cubic lanthanum aluminate [Pm-3m], -0.8% biaxial strain in the (001) plane by PBEsol+D3(BJ) (remark: doubtful) => orientationally averaged effective hole mass (harmonic average) 0.871 mₑ
LiBiO3 (lithium bismuthate) [R3c] by DFT-LDA (remark: doubtful) => orientationally averaged effective hole mass (harmonic average) 2.005 mₑ
AlP (aluminum phosphide) [R-3m] by DFT-LDA (remark: doubtful) => orientationally averaged effective hole mass (harmonic average) 0.308 mₑ
rosiaite-type nickel antimonate by WC (remark: doubtful) => orientationally averaged effective hole mass (harmonic average) 3.885 mₑ
ordered Mg0.8Hg0.2O [Immm] by PBE+D3 (remark: doubtful) => orientationally averaged effective hole mass (harmonic average) 2.148 mₑ
SnMgO2 [P4/nmm] by r2SCAN+D3(BJ) => orientationally averaged effective hole mass (harmonic average) 0.690 mₑ
BiNbLi2O6 [R-3] by SCAN => orientationally averaged effective hole mass (harmonic average) 2.119 mₑ
HfSi2N4 [Imma] by GFN1-xTB (tight binding) => orientationally averaged effective hole mass (harmonic average) 0.890 mₑ
Hf2ThO6 [C2/m] by r²SCAN (remark: doubtful: two programs disagree under PBEsol) => orientationally averaged effective hole mass (harmonic average) 1.566 mₑ
HfGe2SiO8 [Pmmm], +1.5% uniaxial strain along [001], other dimensions held by DFT-LDA => orientationally averaged effective hole mass (harmonic average) 1.803 mₑ
GaYN2 [R-3m] by r²SCAN => orientationally averaged effective hole mass (harmonic average) 0.708 mₑ
ordered In0.25Ga0.75P [R3m], +2.4% uniaxial strain along [1-100] by DFT-LDA => orientationally averaged effective hole mass (harmonic average) 0.195 mₑ, strain energy 4.715 meV per atom, tension-positive uniaxial stress 2.992 GPa